[TM] Y7Sc7Te2Se12 (R3), dopants far apart (remark: doubtful: it includes the strain energy of another functional's geometry): interaction energy of the pair (negative for attraction) = -0.064 eV
[EAM (force field)] Ti-Pb-Au compound Ti11PbAu4 (Immm), near pair: interaction energy of the pair (negative for attraction) = -0.565 eV
[r2SCAN] Cd-Ag-Al compound CdAg5Al10 (Cm), dopants far apart (remark: doubtful: the cells may differ in a second way, such as a distortion that only some of them made, so their differences needn't come from the stated change): interaction energy of the pair (negative for attraction) = -0.113 eV
[HSE06] Mg7Sc7P2Se12 (P1), middle pair (remark: doubtful: it includes the strain energy of another functional's geometry): interaction energy of the pair (negative for attraction) = 0.019 eV